| Formula | Space group | System | Method | Remark | Result |
|---|---|---|---|---|---|
| α-Ta₅Si₃ | - | point defect Ge_Si (9-fold site), x_Ge = 16.7% | LDA | - | electronic DOS in a window of about ±0.4 eV centered on the Fermi energy 0.383 states/eV per atom |
| TiWC₂ | R-3m | - | LDA | - | volume 10 Å³ per atom |
| In₃P₂Sb | I-4m2 | (100) facet, 4.3-Å-thick slab | PBEsol | - | valence band maximum below the vacuum level 4.8 eV |
| Ta₂NbCN₂ | Amm2 | (010) facet, 9.2-Å-thick slab | r2SCAN | - | electron work function 4.6 eV |
| GeSiO4 | C2221 | (110) surface, 10.0 Å film | PBEsol | - | E_vac − E_CBM 4.3 eV |
| Sc₃InN₄ | C2/m | (010) facet, 8.0-Å-thick slab | PBE | doubtful: it includes the strain energy of another functional's geometry | surface formation energy 2.4 J/m² |
| MnS | R-3m | point defect Hᵢ×, supercell of 28 atoms | r2SCAN+rVV10 | - | net spin magnetic moment per cell 1 Bohr magnetons; largest single-site spin moment (m_max) 4.293 Bohr magnetons |
| Cu₃AgBr₄ | P-43m | - | PBEsol | - | hole effective mass m_h* harmonically averaged over directions 0.359 m_e; VRH shear modulus G 8.53 GPa; polycrystalline Young's modulus (Hill) 24.20 GPa; Γ-point frequency of the computational cell's topmost phonon branch 169.4 cm-1; enthalpy of mixing ΔH_mix from the F-43m end members AgBr and CuBr 8.799 meV per atom; VRH Poisson's ratio 0.418 |